First-principles data

formula  symmetry  functional  shear modulus [GPa]  Young's modulus [GPa]  Poisson ratio  density [g/cm³]  hydrostatic bulk modulus [GPa]  universal anisotropy index  measured
ytterbium iron germanide YbFe6Ge6  P6/mmm  r2SCAN  83.3  205  0.23  8.51  127  0.25  -
calcium zinc oxide Ca2ZnO3  Immm  r2SCAN  39.8  108  0.36  4.33  132  14  -
intermetallic Ti5MoSn2  I4/mmm  r2SCAN  53.8  142  0.32  6.75  130  0.56  -
Ti2Ta3W  P-1  r2SCAN  69.3  184  0.33  13.2  182  0.09  -
Fe3TiSn2(PO4)6  R3  r2SCAN+U  44.9  109  0.21  3.66  54.8  0.78  -
A15 Zr3Sn  Pm-3n  r2SCAN  48.3  126  0.30  7.28  106  0.44  -
vanadium tungsten manganese boride VW2MnB4  Pmm2  r2SCAN  215  521  0.21  11.2  301  0.08  -
barium bismuth oxide Ba3Bi2O7  I4/mmm  r2SCAN  51.8  133  0.29  7.37  104  0.19  -
tin antimonide SnSb  I4mm  r2SCAN+rVV10  28.3  71.5  0.26  6.70  46.0  1.7  SnSb (phase not stated): density = 6.94 g/cm³
alpha-SeO2  -  r2SCAN+rVV10  14.6  38.0  0.30  4.24  28.6  4.0  density = 4.161 g/cm³ (downeyite, X-ray)
nickel cobalt telluride NiCoTe4  P2/m  r2SCAN+rVV10  22.9  59.6  0.30  7.67  41.4  2.6  -
intermetallic Ba2AgZn2  Amm2  r2SCAN  12.1  31.1  0.29  5.49  23.5  1.1  -
AgNi(SO4)F  P-1  r2SCAN+U  27.0  71.1  0.32  4.97  50.8  2.9  -
intermetallic Ti4RuPd  P4/mmm  r2SCAN  80.3  207  0.29  7.13  162  0.17  -
yttrium cobalt nickel silicide Y2CoNiSi4  Amm2  r2SCAN  69.7  178  0.28  5.25  131  0.20  -
NbCuGa2  P4/mmm  r2SCAN  85.3  215  0.26  8.38  152  0.04  -
TlMnF4·H2O  C2/c  r2SCAN+U  11.2  29.8  0.32  5.16  25.7  2.3  -
La2Rh3ZnGe4  P-4m2  r2SCAN  33.2  91.3  0.38  8.27  124  0.89  -
Y3Tl5  Cmcm  r2SCAN  24.0  63.5  0.33  10  60.4  0.25  -
Ag3NSeO3  R3c  r2SCAN  10.6  29.9  0.41  6.46  53.7  2.9  -
strontium tin fluoride SrSnF6  Fm-3m  r2SCAN  19.2  51.3  0.34  3.17  51.9  11  -
ZnSnAsP  R3m  r2SCAN  36.2  90.9  0.26  5.02  61.8  0.63  -
Ti6PdGe2  P-62m  r2SCAN  67.8  174  0.28  6.04  132  0.42  -
Na2HPO4·H2O  P-1  r2SCAN  22.4  57.5  0.28  2.42  43.2  0.42  -